Q: What does PBE0@PBE give for rhombohedral magnesium cadmium sulfide (MgCdS2) (R-3m)?
A: The theoretical band gap is 3.0 eV.

Task: estimate the LDA result for tetragonal magnesium zinc selenide (Mg3Zn2Se5) (I4/mmm).
Answer: theoretical band gap 0.0 eV

Task: estimate the LDA result for trigonal TiMo4Te6Se4 (P3m1).
Answer: theoretical band gap 0.0 eV

Q: What does GGA-PBE give for monoclinic zirconium niobium nitride (Zr4Nb2N3) (C2/m) (in the Ta4Nb2N3 lattice)?
A: The theoretical band gap is 0.0 eV.

Q: What does GGA-PBE give for monoclinic InSbTe3 (Cc)?
A: The theoretical band gap is 0.7 eV.

Q: What does r²SCAN give for trigonal magnesium copper oxide (MgCuO2) (P3m1)?
A: The theoretical band gap is 0.0 eV.

Task: estimate the r²SCAN result for orthorhombic platinum nickel germanide (PtNiGe2) (Pmc2_1).
Answer: theoretical band gap 0.0 eV

Task: estimate the LDA result for cubic GeSiO4 (F-43m).
Answer: theoretical band gap 4.1 eV

Q: What does GGA-PBE give for rhombohedral InGaPAs (R3m) (-1% (0001) biaxial strain)?
A: The theoretical band gap is 0.2 eV.

Q: What does LDA give for h-BN (P63/mmc) (-2.4% uniaxial strain along [11-20])?
A: The theoretical band gap is 3.4 eV.
When unstrained BN (hexagonal, P63/mmc) is measured, the band gap is 6.4 eV (approximate).

Q: What does PBE0 give for PbSi3C4 (Pmm2)?
A: The theoretical band gap is 2.2 eV.

Q: What does LDA give for monoclinic Na2SnCSbO7 (P2_1/m)?
A: The theoretical band gap is 0.0 eV.

Task: estimate the HSE06@PBE result for a two-dimensional structure of Sb2SeTe2 (strained +1.5% along both in-plane axes).
Answer: theoretical band gap 1.1 eV

Q: What does HSE03 give for cubic LaPbAlSnO6 (F-43m)?
A: The theoretical band gap is 4.7 eV.

Task: estimate the HSE06@PBE result for orthorhombic lead cadmium selenide (PbCd4Se5) (Imm2) ((010) biaxial strain, ε_∥ = +1.5%, ε_⊥ = 0).
Answer: theoretical band gap 1.6 eV

Q: What does BLYP give for In3AlAs3Sb (Pmm2)?
A: The theoretical band gap is 0.0 eV.

Q: What does r2SCAN+rVV10 give for tetragonal calcium zirconium titanium oxide (Ca2ZrTiO6) (P4/mmm)?
A: The theoretical band gap is 2.9 eV.

Q: What does GGA-PBE give for monoclinic magnesium aluminum nitride (Mg3Al2N4) (C2/c) (-1.2% uniaxial strain parallel to [100])?
A: The theoretical band gap is 2.7 eV.

Q: What does GGA-PBEsol give for cubic strontium stannate (Pm-3m)?
A: The theoretical band gap is 1.3 eV.
Experiment gives SrSnO3 (perovskite, Pnma) an optical gap of 4.06 eV.

Q: What does HSE06@PBE give for orthorhombic Ga2PAs (Pmn2_1)?
A: The theoretical band gap is 2.0 eV.
Experiment gives GaP0.5As0.5 (alloy, F-43m) a band gap of 2.05 eV.

Q: What does optB88-vdW give for trigonal Hg3STe2 (P-3m1)?
A: The theoretical band gap is 0.0 eV.

Task: estimate the GGA-PBE result for orthorhombic tantalum titanium nitride (TaTiN2) (Imm2) (+3% (010) biaxial strain).
Answer: theoretical band gap 0.0 eV

Q: What does vdW-DF-cx give for trigonal SnTiS3Se (P3m1) (at 6 GPa)?
A: The theoretical band gap is 0.0 eV.

Task: estimate the GGA-PBE result for CdSnN2 (P3m1).
Answer: theoretical band gap 0.0 eV

Task: estimate the GGA-PBE result for monoclinic sodium lithium nickel oxide (NaLiNi2O4) (C2/m) ((001) biaxial strain, ε_∥ = +2%, ε_⊥ = 0).
Answer: theoretical band gap 0.0 eV

Task: estimate the HSE06 result for trigonal tungsten tin sulfide (WSn4S10) (P-3m1).
Answer: theoretical band gap 0.0 eV

Task: estimate the r²SCAN result for Ni3Si (Pm-3m) (+3.6% biaxial strain in the (111) plane, other dimensions held).
Answer: theoretical band gap 0.0 eV
Experiment gives unstrained Ni3Si (Pm-3m) a band gap of 0 eV (metallic, no gap).

Task: estimate the GGA-PBE result for 4H-silicon.
Answer: theoretical band gap 0.8 eV
In experiments on Si (phase not stated), the band gap is 1.12 eV (near room temperature).

Task: estimate the GGA-PBEsol result for tetragonal magnesium copper zinc oxide (MgCuZn2O4) (P-42m).
Answer: theoretical band gap 0.0 eV

Task: estimate the HSE06 result for tetragonal GeSi3 (P-4m2).
Answer: theoretical band gap 1.0 eV

Q: What does vdW-DF-cx give for trigonal IrRuNiAl3 intermetallic (P3m1)?
A: The theoretical band gap is 0.0 eV.

Q: What does PBE0 give for ScInO3 (R3c) (-1.5% biaxial strain in the (0001) plane)?
A: The theoretical band gap is 5.0 eV.